| compound | system | functional | remark | highest occupied level of the slab (before the step, relative to vacuum) [eV] | lowest unoccupied level of the slab (before the step, relative to vacuum) [eV] | highest occupied level of the slab (after the step, with any gaseous product gone, relative to vacuum) [eV] | lowest unoccupied level of the slab (after the step, with any gaseous product gone, relative to vacuum) [eV] |
|---|---|---|---|---|---|---|---|
| α-cristobalite SiO2(101) surface with 4.9 NH2 groups per nm² | etch step (*O)3Si(NH2) + H2O(g) → (*O)3Si(OH) + NH3(g) (H2O replacing NH2), cell area 1.63 nm² | r2SCAN+rVV10 | the surface is metastable, as it has a lower form | -5.93 | -0.50 | -5.76 | -0.65 |